First-principles data

gas-phase dissociative ionization e⁻ + GaEt2Cl → GaEtCl⁺ + C2H5 + 2 e⁻ by B2GP-PLYP-D3(BJ)//ωB97X-D3(BJ) (remark: not checked against measurements) → thermodynamic energy threshold E_thr at 0 K 9.73 eV
gas-phase dissociative ionization e⁻ + MgEt(NH2) → MgEt⁺ + NH2 + 2 e⁻ by r2SCAN-D4//ωB97X-D3(BJ) (remark: not checked against measurements) → thermodynamic energy threshold E_thr at 0 K 9.86 eV
gaseous BCl2(OH), name: dichloro(hydroxy)borane by PBE0-D3(BJ)//ωB97X-D3(BJ) (remark: not checked against measurements; the ion is at best metastable) → adiabatic electron affinity Eea -0.19 eV, anion VDE 1.28 eV
amorphous In-Ga-Zn oxide (In:Ga:Zn = 1:2:1), O atom (bonded to 1 In, 1 Ga and 1 Zn at 1.92 to 2.03 Å), defect-free, quenched sample 3 by r2SCAN with semicore states (remark: such values missed their lab check; a learned potential made the glass) → ¹⁷O quadrupolar coupling constant C_Q 3.59 MHz
reaction Ru(cymene)(tmm)* + O* → Ru(CH2C(CH)CH2)(cymene)* + OH* on Ru(0001), cymene: p-cymene, tmm: trimethylenemethane by harmonic transition-state theory on rev-vdW-DF2 (remark: this method missed its lab check on barriers) → base-10 logarithm of the per-site forward rate constant in s⁻¹ at 200 °C and unit coverages 0.6, base-10 logarithm of the per-site forward rate constant in s⁻¹ at 300 °C and unit coverages 2.8, base-10 logarithm of the per-site forward rate constant in s⁻¹ at 400 °C and unit coverages 4.4, 300 °C reverse rate constant per site at unit coverages, log10(k/s⁻¹) -16.4
adsorption system of CH3F on hydroxylated TiO2(001) (anatase), 4.7 terminal OH nm^-2, adsorbed as the whole molecule, 0.78 per square nanometre by r2SCAN+rVV10 (remark: the real surface's reconstruction is left out) → net QTAIM charge of the adsorbate 0.02 e, VL shift upon adsorption -0.22 eV
hydroxylated monoclinic HfO2(-111), with 2.3 terminal OH and 2.3 bridging OH per nm², band of the torsion of OH bonded to Hf (one mode per cell) at the reacting site before the step O-H* + HfBr4 → O-HfBr3* + HBr, 1.3 nm² cell by rev-vdW-DF2 (remark: such values missed their lab check in r2SCAN+rVV10) → harmonic normal-mode frequency 528 cm⁻¹
C (carbon) (No. 227), Er on a lattice site by HSE06 (remark: not converged with the cell's size; not checked against measurements) → zero-phonon energy for electron capture at a centre of charge 0 3.02 eV, relaxation energy for electron capture in charge state 0 0.38 eV, average phonon energy for electron capture in charge state 0 68 meV, classical barrier for electron capture by multiphonon emission at a center of charge 0 4.62 eV, peak photon energy emitted if electron capture by the 0 charge state is radiative 2.64 eV, full width at half maximum of the emission band at room temperature for electron capture at charge 0 0.41 eV